Calculated properties

The (100) surface of tetragonal NbNiSi in P4/nmm (5.3 Å thin film) was studied in MACE-MPA-0 (machine-learned potential), where its γ_surf equals 2.56 J m-2.

The (100) surface of tetragonal W₆Mo in I4/mmm (7.9 Å thin film) was studied in r2SCAN+SOC (remark: doubtful: it includes the strain energy of another functional's geometry), where its γ_surf equals 4.29 J m-2.

A Lu-for-Ba substitution (LuBa) in orthorhombic BaTiO₃ (Lu doping level: 25%) was studied in r2SCAN, where its lattice parameter a equals 3.932 Å and its unit cell dimension b equals 5.626 Å.

triclinic Sb₃Se₂S in P1 was studied in rev-vdW-DF2, where its atomic volume equals 28.1 Å³ per atom.

Within HSE06, a Cr-for-Ti substitution (CrTi) (site 1 of 2) in rhombohedral Ti₄NbC₃N₂ in R3̄m (1 out of 16) is found to have a total spin magnetic moment of the cell of 2.402 μB and a maximum atom-resolved spin moment of 2.469 μB.

rhombohedral Mn₂Se₃ in R3̄ was studied in optB88-vdW, where its density of states within about 0.4 eV of the Fermi energy equals 0.747 states/eV per atom, its spin polarization near EF equals -26.48 % and its maximum atom-resolved spin moment equals 2.815 μB.

A S-for-Se substitution (SSe) (next to 2 Al) in monoclinic LaAlSe₃ in C2/m (1 out of 18) was studied in HSE06, where its computed maximum bandgap in the neighbourhood of the Fermi energy equals 1.968 eV and its computed occupied-unoccupied gap equals 1.968 eV.

Within HSE06, the (100) surface of orthorhombic Pd₃In in Pmmn (6.9 Å thin film) (remark: doubtful: it includes the strain energy of another functional's geometry) is found to have a γ_surf of 1.21 J m-2.